Relaxed structures from a DFT study of Mn on Si's site at the Frank partial of interstitial type in Si (Fd-3m)

They can include metastable forms and reference structures, such as a clean host or a free molecule. Learned potentials proposed many of the starting structures, and made any amorphous part.

The defect in the dipole's cell (MnSi623, charge +1, net moment 4 μB), relaxed in r2SCAN:
624
Lattice="20.0514 -20.3168 -0.0005 20.2121 20.3168 -0.0013 0 0 15.3992" pbc="T T T"
Si 25.363 -12.393 0.018
Si 18.657 -9.754 0.02
Si 14.126 -9.162 0.01
Si 20.905 -9.007 0.037
Si 14.14 -6.769 0.045
Si 30.086 3.997 0.003
Si 30.048 6.468 0.015
Si 25.576 6.777 0.04
Si 18.8 9.024 0.035
Si 25.589 9.171 0.003
Si 21.049 9.771 0.016
Si 14.334 12.403 0.015
Si 16.607 12.979 -0.003
Si 25.378 -10.048 0.052
Si 27.663 -9.521 0.093
Si 27.659 -7.137 0.103
Si 20.929 -6.656 0.074
Si 29.924 -6.558 0.107
Si 23.208 -5.97 0.089
Si 16.375 -5.895 0.066
Si 29.947 -4.16 0.127
Si 23.252 -3.594 0.124
Si 16.387 -3.515 0.114
Si 25.54 -2.889 0.14
Si 11.801 -2.812 0.12
Si 18.667 -2.735 0.12
Si 21.049 2.75 0.118
Si 27.94 2.786 0.112
Si 23.332 3.527 0.108
Si 16.457 3.605 0.133
Si 23.339 5.908 0.061
Si 16.499 5.981 0.093
Si 9.78 6.56 0.126
Si 18.778 6.672 0.073
Si 12.044 7.142 0.112
Si 12.04 9.525 0.092
Si 14.324 10.058 0.053
Si 25.521 -0.47 0.238
Si 18.719 -0.364 0.182
Si 20.998 0.378 0.177
Si 14.17 2.896 0.162
Si 9.76 4.162 0.173
Si 27.807 0.286 0.315
Si 14.177 0.474 0.275
Si 11.915 -0.294 0.425
Mn 30.737 1.424 1.279
Si 8.293 -1.341 1.472
Si 6.005 -1.139 1.6
Si 33.593 -0.971 1.686
Si 5.942 1.123 1.659
Si 33.18 1.33 1.72
Si 3.83 1.955 1.743
Si 37.773 1.984 1.74
Si 22.074 18.349 1.736
Si 19.714 -19.144 1.757
Si 17.567 -15.991 1.848
Si 6.386 -4.773 1.841
Si 8.502 -3.636 1.841
Si 35.722 -1.858 1.753
Si 22.125 16.007 1.836
Si 19.927 19.163 1.757
Si 24.119 -16.063 1.873
Si 19.762 -15.198 1.862
Si 26.445 -13.253 1.942
Si 13.118 -13.137 1.891
Si 19.763 -12.866 1.903
Si 15.299 -12.198 1.901
Si 21.999 -12.137 1.921
Si 15.293 -9.848 1.933
Si 10.817 -9.575 1.898
Si 17.519 -9.002 1.95
Si 10.862 -7.193 1.89
Si 33.317 -4.73 1.892
Si 35.59 -4.184 1.87
Si 6.364 4.738 1.898
Si 33.418 4.872 1.867
Si 28.857 7.186 1.898
Si 22.199 9.03 1.943
Si 28.904 9.577 1.89
Si 24.429 9.884 1.923
Si 17.703 12.161 1.917
Si 24.433 12.242 1.886
Si 19.937 12.888 1.896
Si 26.617 13.216 1.867
Si 13.249 13.26 1.941
Si 19.929 15.22 1.854
Si 28.743 -10.441 2.022
Si 22.023 -9.799 1.959
Si 24.301 -9.169 1.979
Si 30.999 -7.492 2.021
Si 24.329 -6.8 2.009
Si 17.53 -6.644 1.987
Si 26.615 -6.175 2.029
Si 12.983 -6.028 1.972
Si 19.792 -5.874 2.002
Si 12.971 -3.592 2.035
Si 19.823 -3.511 2.04
Si 15.232 -2.733 2.046
Si 24.493 2.743 2.036
Si 19.893 3.531 2.039
Si 26.763 3.591 2.022
Si 31.419 3.639 1.964
Si 19.922 5.895 2
Si 26.735 6.03 1.965
Si 13.111 6.208 2.04
Si 22.186 6.668 1.981
Si 15.392 6.827 2.015
Si 8.698 7.495 2.036
Si 15.412 9.191 1.979
Si 17.686 9.824 1.957
Si 10.957 10.444 2.019
Si 26.671 -3.753 2.054
Si 28.968 -3.094 2.075
Si 22.112 -2.784 2.052
Si 22.145 -0.409 2.107
Si 17.577 0.424 2.115
Si 17.603 2.8 2.059
Si 10.794 3.156 2.133
Si 13.074 3.8 2.077
Si 15.308 -0.338 2.172
Si 24.419 0.348 2.151
Si 28.958 -0.601 2.283
Si 10.874 0.718 2.425
Si 8.819 -0.069 3.335
Si 31.012 0.228 3.344
Si 5.026 -1.93 3.547
Si 34.562 1.956 3.522
Si 32.512 -1.579 3.643
Si 36.734 1.186 3.637
Si 7.143 1.594 3.579
Si 20.737 -18.341 3.684
Si 2.87 -1.16 3.65
Si 36.811 -1.126 3.66
Si 2.826 1.153 3.666
Si 18.9 18.363 3.677
Si 20.835 -15.999 3.782
Si 23.052 -15.262 3.8
Si 16.501 -15.214 3.789
Si 16.449 -12.892 3.823
Si 23.084 -12.947 3.842
Si 18.66 -12.088 3.834
Si 11.964 -10.215 3.829
Si 9.71 -6.542 3.805
Si 5.18 -4.221 3.756
Si 9.728 -4.15 3.788
Si 32.248 -3.874 3.821
Si 7.445 3.879 3.82
Si 30.027 4.167 3.804
Si 34.553 4.247 3.793
Si 30.011 6.566 3.814
Si 32.137 7.739 3.816
Si 25.588 9.172 3.849
Si 27.75 10.236 3.816
Si 21.051 12.112 3.824
Si 27.791 12.605 3.794
Si 23.264 12.918 3.807
Si 16.609 12.977 3.831
Si 23.223 15.24 3.766
Si 16.628 15.298 3.783
Si 18.849 16.02 3.773
Si 25.364 -12.39 3.867
Si 25.38 -10.045 3.902
Si 18.663 -9.748 3.871
Si 27.664 -9.516 3.942
Si 14.128 -9.152 3.86
Si 20.911 -9.001 3.887
Si 14.141 -6.763 3.896
Si 20.936 -6.65 3.922
Si 23.216 -5.962 3.937
Si 16.377 -5.891 3.916
Si 23.338 5.91 3.909
Si 16.5 5.981 3.942
Si 18.779 6.671 3.921
Si 25.575 6.779 3.885
Si 18.801 9.023 3.883
Si 12.04 9.525 3.941
Si 21.05 9.771 3.864
Si 14.325 10.057 3.902
Si 14.336 12.401 3.864
Si 27.66 -7.131 3.952
Si 29.921 -6.545 3.955
Si 29.936 -4.141 3.988
Si 23.264 -3.586 3.97
Si 16.388 -3.512 3.964
Si 25.557 -2.88 3.99
Si 11.8 -2.812 3.969
Si 18.668 -2.734 3.969
Si 18.72 -0.363 4.03
Si 21 0.379 4.023
Si 21.05 2.751 3.965
Si 27.945 2.833 3.955
Si 14.169 2.895 4.011
Si 23.332 3.53 3.952
Si 16.457 3.605 3.982
Si 9.759 4.162 4.023
Si 9.78 6.56 3.976
Si 12.044 7.142 3.961
Si 25.587 -0.464 4.083
Si 14.176 0.474 4.124
Si 27.874 0.318 4.197
Si 11.912 -0.294 4.275
Si 8.291 -1.34 5.323
Si 31.448 1.42 5.373
Si 6.003 -1.14 5.451
Si 33.742 -1.086 5.548
Si 5.939 1.122 5.509
Si 33.723 1.179 5.498
Si 19.71 -19.143 5.598
Si 35.843 -1.938 5.598
Si 3.828 1.954 5.593
Si 37.769 1.987 5.577
Si 22.069 18.35 5.582
Si 19.918 19.162 5.6
Si 24.119 -16.064 5.722
Si 17.578 -15.989 5.706
Si 19.77 -15.2 5.716
Si 13.101 -13.18 5.736
Si 15.283 -12.213 5.749
Si 10.86 -7.187 5.742
Si 6.387 -4.773 5.69
Si 33.336 -4.729 5.746
Si 35.628 -4.239 5.721
Si 8.503 -3.636 5.69
Si 31.222 3.703 5.733
Si 6.364 4.738 5.748
Si 33.337 4.816 5.712
Si 28.851 7.209 5.748
Si 28.899 9.592 5.743
Si 24.434 12.241 5.735
Si 19.939 12.886 5.745
Si 26.618 13.216 5.716
Si 19.93 15.218 5.701
Si 22.126 16.007 5.685
Si 26.445 -13.253 5.791
Si 19.765 -12.868 5.754
Si 21.998 -12.141 5.771
Si 15.286 -9.858 5.782
Si 22.019 -9.805 5.809
Si 10.815 -9.565 5.752
Si 24.294 -9.179 5.829
Si 17.515 -9.007 5.799
Si 17.529 -6.647 5.836
Si 12.982 -6.025 5.823
Si 19.923 5.895 5.849
Si 26.732 6.045 5.816
Si 22.186 6.668 5.83
Si 22.2 9.03 5.792
Si 15.413 9.191 5.828
Si 17.686 9.826 5.803
Si 24.43 9.883 5.771
Si 17.703 12.165 5.76
Si 13.254 13.26 5.788
Si 28.744 -10.439 5.87
Si 31.002 -7.486 5.868
Si 24.315 -6.815 5.86
Si 26.595 -6.199 5.882
Si 19.793 -5.874 5.85
Si 26.633 -3.792 5.911
Si 12.97 -3.59 5.885
Si 19.825 -3.511 5.887
Si 22.116 -2.782 5.898
Si 15.231 -2.732 5.896
Si 22.155 -0.406 5.945
Si 24.491 2.75 5.881
Si 17.603 2.8 5.908
Si 19.893 3.531 5.886
Si 26.754 3.611 5.869
Si 13.074 3.799 5.927
Si 13.112 6.207 5.889
Si 15.392 6.827 5.864
Si 8.698 7.496 5.885
Si 10.958 10.448 5.867
Si 28.91 -3.146 5.953
Si 15.308 -0.337 6.02
Si 17.576 0.424 5.962
Si 24.434 0.353 5.981
Si 10.794 3.155 5.983
Si 28.837 -0.706 6.224
Si 10.87 0.717 6.276
Si 8.813 -0.069 7.187
Si 30.87 0.075 7.161
Si 5.024 -1.934 7.397
Si 7.134 1.593 7.433
Si 20.731 -18.344 7.535
Si 32.539 -1.581 7.457
Si 2.866 -1.162 7.499
Si 36.837 -1.136 7.526
Si 2.821 1.152 7.516
Si 36.819 1.178 7.521
Si 34.676 1.96 7.451
Si 18.921 18.355 7.539
Si 20.838 -16.002 7.635
Si 16.483 -15.214 7.632
Si 5.183 -4.225 7.608
Si 9.726 -4.147 7.641
Si 34.529 4.25 7.628
Si 27.79 12.61 7.648
Si 23.224 15.238 7.615
Si 16.645 15.275 7.648
Si 18.86 16.013 7.626
Si 23.053 -15.265 7.652
Si 23.084 -12.951 7.693
Si 16.444 -12.894 7.67
Si 25.362 -12.394 7.717
Si 18.656 -12.091 7.682
Si 11.963 -10.221 7.676
Si 18.658 -9.751 7.72
Si 14.125 -9.155 7.709
Si 20.906 -9.005 7.737
Si 14.14 -6.764 7.744
Si 9.709 -6.538 7.658
Si 32.251 -3.871 7.662
Si 7.444 3.877 7.67
Si 29.967 4.184 7.66
Si 29.997 6.571 7.669
Si 25.572 6.785 7.738
Si 32.131 7.733 7.66
Si 18.802 9.024 7.732
Si 25.586 9.177 7.702
Si 21.052 9.77 7.714
Si 27.747 10.243 7.672
Si 21.053 12.111 7.674
Si 14.338 12.399 7.713
Si 23.267 12.916 7.658
Si 16.616 12.96 7.688
Si 25.377 -10.05 7.752
Si 27.662 -9.522 7.792
Si 27.658 -7.14 7.802
Si 20.929 -6.655 7.772
Si 29.921 -6.559 7.809
Si 23.207 -5.969 7.788
Si 16.375 -5.893 7.765
Si 29.939 -4.162 7.843
Si 23.249 -3.593 7.822
Si 16.388 -3.513 7.812
Si 25.535 -2.887 7.843
Si 11.8 -2.811 7.82
Si 18.668 -2.734 7.816
Si 21.049 2.752 7.814
Si 27.907 2.826 7.807
Si 23.329 3.53 7.801
Si 16.459 3.605 7.831
Si 23.337 5.911 7.759
Si 16.501 5.98 7.792
Si 9.779 6.558 7.825
Si 18.781 6.672 7.771
Si 12.043 7.141 7.81
Si 12.04 9.523 7.788
Si 14.325 10.055 7.751
Si 25.529 -0.465 7.946
Si 18.722 -0.363 7.875
Si 21.002 0.38 7.864
Si 14.171 2.896 7.861
Si 9.758 4.161 7.873
Si 14.176 0.475 7.973
Si 11.913 -0.294 8.124
Si 27.787 0.305 8.071
Si 31.387 1.363 9.133
Si 8.285 -1.342 9.174
Si 5.996 -1.14 9.302
Si 33.669 1.157 9.332
Si 33.73 -1.105 9.389
Si 5.926 1.122 9.364
Si 22.077 18.347 9.438
Si 19.737 -19.146 9.47
Si 17.57 -15.988 9.55
Si 6.386 -4.778 9.546
Si 8.501 -3.637 9.543
Si 35.837 -1.943 9.451
Si 3.81 1.951 9.452
Si 37.805 1.987 9.463
Si 31.204 3.652 9.544
Si 22.131 16.005 9.536
Si 19.93 19.16 9.462
Si 24.118 -16.068 9.574
Si 19.764 -15.201 9.563
Si 26.443 -13.256 9.641
Si 13.091 -13.197 9.578
Si 19.761 -12.87 9.603
Si 15.273 -12.222 9.596
Si 21.995 -12.144 9.621
Si 15.28 -9.866 9.63
Si 10.815 -9.57 9.6
Si 17.509 -9.013 9.648
Si 10.86 -7.191 9.592
Si 33.331 -4.733 9.589
Si 35.625 -4.244 9.568
Si 6.363 4.735 9.598
Si 33.316 4.795 9.553
Si 28.844 7.214 9.603
Si 22.201 9.03 9.645
Si 28.895 9.592 9.599
Si 24.432 9.883 9.628
Si 17.707 12.155 9.616
Si 24.434 12.241 9.59
Si 19.941 12.883 9.596
Si 26.621 13.208 9.576
Si 13.253 13.257 9.636
Si 19.937 15.215 9.555
Si 28.742 -10.445 9.72
Si 22.015 -9.809 9.658
Si 24.29 -9.185 9.678
Si 31.003 -7.501 9.717
Si 24.309 -6.822 9.709
Si 17.523 -6.652 9.686
Si 26.588 -6.209 9.729
Si 12.982 -6.027 9.673
Si 19.785 -5.88 9.7
Si 12.971 -3.591 9.735
Si 19.816 -3.516 9.738
Si 22.102 -2.788 9.749
Si 15.233 -2.733 9.745
Si 24.476 2.746 9.736
Si 19.896 3.532 9.738
Si 26.735 3.605 9.722
Si 19.924 5.897 9.701
Si 26.727 6.043 9.668
Si 13.111 6.207 9.739
Si 22.189 6.668 9.683
Si 15.393 6.825 9.714
Si 8.696 7.492 9.735
Si 15.414 9.188 9.677
Si 17.688 9.819 9.656
Si 10.958 10.438 9.716
Si 26.622 -3.803 9.756
Si 28.899 -3.164 9.796
Si 22.125 -0.411 9.8
Si 24.387 0.348 9.84
Si 17.579 0.424 9.81
Si 17.605 2.8 9.759
Si 10.794 3.155 9.832
Si 13.074 3.8 9.776
Si 15.31 -0.338 9.868
Si 28.811 -0.726 10.056
Si 10.873 0.717 10.125
Si 8.817 -0.068 11.033
Si 30.851 0.073 10.968
Si 5.02 -1.93 11.252
Si 32.52 -1.584 11.3
Si 7.14 1.594 11.277
Si 34.619 1.945 11.295
Si 20.715 -18.346 11.418
Si 2.862 -1.161 11.359
Si 36.829 -1.138 11.377
Si 2.81 1.152 11.386
Si 36.777 1.176 11.37
Si 18.915 18.357 11.392
Si 20.832 -16.004 11.484
Si 23.05 -15.267 11.501
Si 16.474 -15.221 11.477
Si 23.08 -12.953 11.543
Si 16.437 -12.9 11.516
Si 18.65 -12.096 11.531
Si 11.963 -10.229 11.524
Si 9.711 -6.544 11.509
Si 5.179 -4.221 11.459
Si 9.728 -4.151 11.491
Si 32.246 -3.876 11.508
Si 7.445 3.878 11.519
Si 29.974 4.155 11.49
Si 34.519 4.239 11.466
Si 30.004 6.546 11.509
Si 32.13 7.723 11.505
Si 27.759 10.221 11.54
Si 21.051 12.112 11.527
Si 27.796 12.595 11.51
Si 23.264 12.918 11.51
Si 16.616 12.96 11.538
Si 23.222 15.24 11.471
Si 16.645 15.274 11.494
Si 18.859 16.013 11.474
Si 25.36 -12.397 11.567
Si 25.374 -10.054 11.601
Si 18.654 -9.756 11.569
Si 27.659 -9.528 11.641
Si 14.123 -9.159 11.558
Si 20.902 -9.01 11.586
Si 14.139 -6.768 11.594
Si 20.923 -6.66 11.621
Si 23.201 -5.976 11.637
Si 16.374 -5.895 11.615
Si 27.906 2.808 11.647
Si 23.341 5.91 11.614
Si 16.5 5.981 11.643
Si 18.779 6.672 11.623
Si 25.579 6.778 11.596
Si 18.801 9.025 11.587
Si 25.591 9.17 11.558
Si 12.041 9.522 11.64
Si 21.05 9.771 11.566
Si 14.325 10.052 11.599
Si 14.339 12.395 11.56
Si 27.653 -7.147 11.651
Si 29.919 -6.573 11.653
Si 29.933 -4.182 11.682
Si 23.239 -3.601 11.67
Si 16.387 -3.515 11.663
Si 25.524 -2.902 11.689
Si 11.801 -2.812 11.67
Si 18.666 -2.736 11.669
Si 18.714 -0.364 11.729
Si 20.99 0.379 11.722
Si 21.049 2.752 11.669
Si 14.171 2.896 11.711
Si 23.331 3.53 11.66
Si 16.459 3.605 11.682
Si 9.759 4.16 11.723
Si 9.779 6.558 11.675
Si 12.044 7.14 11.66
Si 25.501 -0.48 11.784
Si 14.179 0.475 11.823
Si 27.751 0.282 11.893
Si 11.915 -0.294 11.974
Si 8.293 -1.34 13.022
Si 31.337 1.308 12.964
Si 6.005 -1.139 13.151
Si 33.714 -1.103 13.233
Si 5.944 1.123 13.211
Si 33.623 1.16 13.201
Si 19.671 -19.144 13.339
Si 35.823 -1.939 13.301
Si 3.832 1.954 13.298
Si 37.713 1.981 13.343
Si 22.062 18.352 13.294
Si 19.909 19.162 13.322
Si 24.119 -16.063 13.423
Si 17.562 -15.994 13.395
Si 19.758 -15.206 13.411
Si 13.09 -13.206 13.424
Si 15.271 -12.226 13.445
Si 10.862 -7.197 13.443
Si 6.386 -4.772 13.393
Si 33.336 -4.741 13.427
Si 35.626 -4.242 13.413
Si 8.503 -3.636 13.391
Si 31.217 3.607 13.372
Si 6.364 4.737 13.448
Si 33.317 4.785 13.398
Si 24.433 12.242 13.438
Si 19.937 12.887 13.449
Si 26.617 13.217 13.42
Si 19.927 15.219 13.409
Si 22.122 16.01 13.389
Si 26.445 -13.253 13.492
Si 19.755 -12.875 13.452
Si 21.989 -12.15 13.47
Si 15.28 -9.869 13.479
Si 22.009 -9.815 13.508
Si 10.818 -9.581 13.45
Si 24.283 -9.194 13.528
Si 17.509 -9.014 13.498
Si 17.524 -6.652 13.536
Si 12.983 -6.03 13.523
Si 26.742 6.027 13.525
Si 22.186 6.667 13.533
Si 28.887 7.143 13.48
Si 22.2 9.03 13.495
Si 15.412 9.192 13.529
Si 28.917 9.548 13.469
Si 17.685 9.827 13.51
Si 24.429 9.883 13.476
Si 17.701 12.166 13.473
Si 13.254 13.252 13.482
Si 28.743 -10.442 13.571
Si 31.003 -7.497 13.569
Si 24.298 -6.834 13.558
Si 26.575 -6.227 13.579
Si 19.787 -5.88 13.551
Si 26.599 -3.831 13.604
Si 12.97 -3.593 13.585
Si 19.818 -3.516 13.59
Si 28.868 -3.211 13.625
Si 22.107 -2.787 13.602
Si 15.232 -2.734 13.596
Si 24.491 2.742 13.591
Si 17.603 2.8 13.61
Si 19.893 3.53 13.59
Si 26.763 3.593 13.573
Si 13.075 3.8 13.627
Si 19.923 5.894 13.551
Si 13.112 6.207 13.589
Si 15.392 6.828 13.565
Si 8.697 7.494 13.585
Si 10.958 10.441 13.567
Si 22.127 -0.411 13.652
Si 15.308 -0.338 13.721
Si 24.394 0.347 13.692
Si 17.577 0.424 13.665
Si 10.795 3.155 13.682
Si 28.76 -0.799 13.827
Si 10.876 0.717 13.974
Si 30.759 -0.058 14.748
Si 8.821 -0.069 14.884
Si 5.027 -1.93 15.097
Si 32.497 -1.599 15.137
Si 7.146 1.595 15.129
Si 20.735 -18.342 15.241
Si 2.87 -1.16 15.202
Si 36.792 -1.129 15.238
Si 2.825 1.153 15.219
Si 34.449 1.934 15.231
Si 20.833 -16 15.332
Si 16.482 -15.223 15.324
Si 5.179 -4.22 15.307
Si 9.728 -4.15 15.339
Si 32.264 -3.888 15.347
Si 36.654 1.181 15.262
Si 34.526 4.238 15.309
Si 27.792 12.604 15.347
Si 23.222 15.241 15.317
Si 18.845 16.021 15.329
Si 18.886 18.365 15.251
Si 23.051 -15.263 15.351
Si 16.437 -12.9 15.366
Si 23.082 -12.949 15.392
Si 18.651 -12.095 15.381
Si 11.964 -10.234 15.376
Si 9.71 -6.543 15.355
Si 7.446 3.879 15.369
Si 32.141 7.71 15.361
Si 27.75 10.235 15.371
Si 21.05 12.113 15.375
Si 23.263 12.919 15.358
Si 16.625 15.299 15.36
